Task: estimate the HSE06 hybrid DFT result for monoclinic Bi$_{2}$NiScO$_{6}$ [Pc, #7].
Answer: calculated E$_{g}$ 1.04 eV

Q: What does r2SCAN meta-GGA give for tetragonal Sr$_{5}$Mg$_{4}$Ag [P4/mmm, #123]?
A: The calculated E$_{g}$ is 0.00 eV.

Task: estimate the HSE06 hybrid DFT result for monoclinic Cs$_{5}$AgF$_{6}$ [C2/m, #12].
Answer: calculated E$_{g}$ 4.95 eV

Task: estimate the HSE06 hybrid DFT result for monoclinic MgIBr [P2$_{1}$/m, #11].
Answer: calculated E$_{g}$ 4.59 eV